{"formula": "N2H4* → NH2NH* + H* on Ni(111)", "xc": "rev-vdW-DF2", "N-H distance in the transition state (breaking bond) [Å]": 1.57, "magnitude of the transition state's imaginary frequency (rigid slab) [cm-1]": 1035, "net Bader charge on the adsorbate in the transition state [e]": -0.19, "zero-point correction to the forward barrier [eV]": -0.26}
{"formula": "CsCl-structure IrAl(110) / 7-plane N-terminated rock-salt TaN(111) / CsCl-structure IrAl(110)", "case": "stacking sequence from the bottom, 8:12:8 surface-cell match, coherency strain at most 3.2%, relative azimuthal rotation of close-packed rows between neighbours 7° then 7°", "xc": "DFT-r2SCAN", "remark": "an idealized interface; a layer is distorted or partly rebuilt; a lower structure may exist", "interlayer spacing (between the lower IrAl and the TaN) [Å]": 1.97, "shortest Al-N distance (between the lower IrAl and the TaN) [Å]": 1.93, "shortest Al-Ta distance (between the lower IrAl and the TaN) [Å]": 2.90, "shortest Ir-N distance (between the lower IrAl and the TaN) [Å]": 2.14, "shortest Ir-Ta distance (between the lower IrAl and the TaN) [Å]": 2.70}